According to RPBE, grain-boundary diffusion of Mo along the Σ11 (113)[1-10] symmetric tilt boundary of fcc Rh (remark: the same calculation in r2SCAN missed its lab check) has an Ea along [1-10], with any defect formation energy included of 2.34 eV, an Ea along [33-2], with any defect formation energy included of 3.22 eV, an activation energy in the easiest direction minus the bulk value of -1.34 eV and an activation energy in the easiest direction minus the bulk value, plus the segregation energy of -1.35 eV.
At the RPBE level, Co diffusion along the [1-100] symmetric tilt boundary with a (11-24) boundary plane in hcp Ru (remark: the same calculation in r2SCAN missed its lab check) shows an Ea along [1-100], with any defect formation energy included of 2.33 eV, an Ea along [22-4-3], with any defect formation energy included of 2.10 eV, an activation energy in the easiest direction minus the bulk value of -2.49 eV and an activation energy in the easiest direction minus the bulk value, plus the segregation energy of -2.79 eV.